Calculated properties

La2O3(0001) (hexagonal, hydroxylated, 10.0 OH/nm²), surface O atom (bonded to 2 La, and to Zr of the adsorbate; 0.1 Å below the adsorbate-free surface's top heavy atom) beside the adsorbed product of the step O-H* + O-Zr(C5H5)(NMe2)2* → (O)2Zr(C5H5)(NMe2)* + HNMe2 (earlier: ZrCp(NMe2)3 binds at O-H and loses NMe2 as HNMe2), coverage 0.83 per nm² by r2SCAN+rVV10 (remark: one of several forms of this termination; the surface is metastable, as it has a lower form; the product may have lower forms) => d_O-La 2.46 Å, d(O–Zr_ads) 1.97 Å